a 5-atom Cu cluster on β-Si3N4(0001) with 6.0 Si-H and 6.0 NH per nm², lowest form found, unreacted with the surface / rev-vdW-DF2 (remark: the same calculation in r2SCAN+rVV10 missed its lab check; rests on an intact structure that is metastable against reacting with the surface; a cluster changed between flat and heaped in this method; the flat form may be barely stable, or a saddle; the flat form isn't level) / binding energy per atom relative to isolated adatoms (positive = bound): 1.38 eV / detachment energy of one atom to an isolated adatom: 1.69 eV / energy per atom relative to the bulk metal: 1.63 eV / binding energy per atom relative to free atoms (positive = bound): 1.97 eV / binding energy relative to separate adsorbed clusters of 3 and 2 atoms (positive if bound): 1.27 eV
2-atom Cu cluster on bare Si0.5Ge0.5(100), with buckled dimers (p(2×2)), lowest total energy among the structures sampled, no cluster-surface reaction / rev-vdW-DF2 (remark: the same calculation in r2SCAN+rVV10 missed its lab check) / binding energy per atom relative to isolated adatoms (positive = bound): 0.43 eV / detachment energy of one atom to an isolated adatom: 0.87 eV / energy per atom relative to the bulk metal: 0.70 eV / binding energy per atom relative to free atoms (positive = bound): 2.90 eV
a 5-atom Co cluster on bare monoclinic HfO2(-111), lowest form found, unreacted with the surface / r2SCAN+rVV10 (remark: this method missed its lab check; rests on an intact structure that is metastable against reacting with the surface) / binding energy per atom relative to isolated adatoms (positive = bound): 1.10 eV / detachment energy of one atom to an isolated adatom: 1.56 eV
a 3-atom Ta cluster on 4H-SiC(0001), with one H on each top Si atom, lowest form found, including any reaction with the surface / rev-vdW-DF2 (remark: the same calculation in r2SCAN+rVV10 missed its lab check; it reacts with the surface, and a lower structure may well be missing) / binding energy per atom relative to isolated adatoms (positive = bound): 1.91 eV / energy per atom relative to the bulk metal: 2.60 eV / binding energy per atom relative to free atoms (positive = bound): 5.66 eV
2-atom Au cluster on clean Si(100), p(2×2) asymmetric-dimer reconstruction, lowest total energy among the structures sampled, no cluster-surface reaction / r2SCAN+rVV10 (remark: this method missed its lab check; may include a change of the surface itself; a much lower form may have been missed) / binding energy per atom relative to isolated adatoms (positive = bound): 0.06 eV / detachment energy of one atom to an isolated adatom: 0.13 eV / energy per atom relative to the bulk metal: 0.01 eV / binding energy per atom relative to free atoms (positive = bound): 3.81 eV
6-atom copper cluster on the (0001) surface of cobalt, lowest total energy among the structures sampled, no cluster-surface reaction / r2SCAN+rVV10 (remark: this method missed its lab check) / binding energy per atom relative to isolated adatoms (positive = bound): 0.37 eV / detachment energy of one atom to an isolated adatom: 0.56 eV / energy per atom relative to the bulk metal: 0.39 eV / binding energy per atom relative to free atoms (positive = bound): 3.75 eV / binding energy relative to separate adsorbed clusters of 4 and 2 atoms (positive if bound): 0.87 eV / binding energy relative to separate adsorbed clusters of 3 and 3 atoms (positive if bound): 0.82 eV
clean AlN(101̄0) surface with an adsorbed In_3 cluster, lowest total energy among the structures sampled, no cluster-surface reaction / PBEsol (remark: the same calculation in r2SCAN+rVV10 missed its lab check) / binding energy per atom relative to isolated adatoms (positive = bound): 0.38 eV / detachment energy of one atom to an isolated adatom: 0.68 eV / binding energy per atom relative to free atoms (positive = bound): 2.43 eV
a 5-atom In cluster on α-cristobalite SiO2(101) with 4.9 F per nm², lowest form found, unreacted with the surface / rev-vdW-DF2 (remark: the same calculation in r2SCAN+rVV10 missed its lab check) / binding energy per atom relative to isolated adatoms (positive = bound): 1.15 eV / detachment energy of one atom to an isolated adatom: 1.54 eV / binding energy per atom relative to free atoms (positive = bound): 1.42 eV